Computed values

Task: estimate the r2SCAN result for PbCo2Zr2 (P4/mbm, tetragonal).
Answer: rms electron velocity at the Fermi level 4.31 10⁵ m/s, plasma frequency ωp along a 1.77 eV, Drude plasma frequency for E ∥ b 1.77 eV and c-axis plasma frequency 3.84 eV

Task: estimate the r2SCAN result for Nb4BaO6 (P4/mmm, tetragonal).
Answer: rms electron velocity at the Fermi level 4.99 10⁵ m/s, plasma frequency ωp along a 3.37 eV, Drude plasma frequency for E ∥ b 3.37 eV and c-axis plasma frequency 2.89 eV

Task: estimate the r2SCAN result for Ga3IrY2 (P6_3/mmc, hexagonal).
Answer: rms electron velocity at the Fermi level 4.15 10⁵ m/s, plasma frequency ωp along a 2.49 eV, Drude plasma frequency for E ∥ b 2.49 eV and c-axis plasma frequency 3.12 eV

Task: estimate the r2SCAN result for In3Co2 (C2/m, monoclinic).
Answer: rms electron velocity at the Fermi level 4.01 10⁵ m/s, plasma frequency ωp along a 1.30 eV, Drude plasma frequency for E ∥ b 3.43 eV and c-axis plasma frequency 2.99 eV

Q: What does r2SCAN give for Rh2TiSi (I4/mmm)?
A: The rms electron velocity at the Fermi level is 4.11 10⁵ m/s, the plasma frequency ωp along a is 1.95 eV, the Drude plasma frequency for E ∥ b is 1.95 eV and the c-axis plasma frequency is 4.60 eV.

Q: What does r2SCAN give for Nb4SrO6 (P4/mmm, tetragonal)?
A: The rms electron velocity at the Fermi level is 4.73 10⁵ m/s.

Task: estimate the r2SCAN result for In3TlLi6 (P2_1/m, monoclinic).
Answer: rms electron velocity at the Fermi level 7.65 10⁵ m/s, plasma frequency ωp along a 4.43 eV, Drude plasma frequency for E ∥ b 5.18 eV and c-axis plasma frequency 4.14 eV

Q: What does r2SCAN give for TlCd3Sr4 (I4/mmm, tetragonal)?
A: The rms electron velocity at the Fermi level is 5.94 10⁵ m/s, the plasma frequency ωp along a is 3.94 eV, the Drude plasma frequency for E ∥ b is 3.94 eV and the c-axis plasma frequency is 3.97 eV.

Task: estimate the r2SCAN result for Os3Mo (Pm-3m, cubic).
Answer: rms electron velocity at the Fermi level 6.23 10⁵ m/s, plasma frequency ωp along a 7.48 eV, Drude plasma frequency for E ∥ b 7.48 eV and c-axis plasma frequency 7.48 eV

Task: estimate the r2SCAN result for W5Ge3 (I4/mcm).
Answer: rms electron velocity at the Fermi level 3.50 10⁵ m/s, plasma frequency ωp along a 3.32 eV, Drude plasma frequency for E ∥ b 3.32 eV and c-axis plasma frequency 3.19 eV

Task: estimate the r2SCAN result for rock-salt VC (Fm-3m).
Answer: rms electron velocity at the Fermi level 5.02 10⁵ m/s

Task: estimate the r2SCAN result for CuAsTe (Pnma, orthorhombic).
Answer: rms electron velocity at the Fermi level 4.04 10⁵ m/s, plasma frequency ωp along a 1.71 eV, Drude plasma frequency for E ∥ b 1.85 eV and c-axis plasma frequency 1.75 eV

Q: What does r2SCAN give for orthorhombic iridium monosilicide?
A: The rms electron velocity at the Fermi level is 4.96 10⁵ m/s, the plasma frequency ωp along a is 1.84 eV, the Drude plasma frequency for E ∥ b is 5.66 eV and the c-axis plasma frequency is 2.95 eV.

Q: What does r2SCAN give for Nb16Ba3O23 (Cmmm, orthorhombic)?
A: The rms electron velocity at the Fermi level is 3.61 10⁵ m/s, the plasma frequency ωp along a is 1.57 eV, the Drude plasma frequency for E ∥ b is 1.29 eV and the c-axis plasma frequency is 2.98 eV.

Q: What does r2SCAN give for LaHfN2 (R-3m)?
A: The rms electron velocity at the Fermi level is 7.57 10⁵ m/s, the plasma frequency ωp along a is 5.62 eV, the Drude plasma frequency for E ∥ b is 5.62 eV and the c-axis plasma frequency is 4.56 eV.

Task: estimate the r2SCAN result for VWNi6 (Pmm2).
Answer: rms electron velocity at the Fermi level 2.41 10⁵ m/s, plasma frequency ωp along a 2.69 eV, Drude plasma frequency for E ∥ b 3.91 eV and c-axis plasma frequency 2.08 eV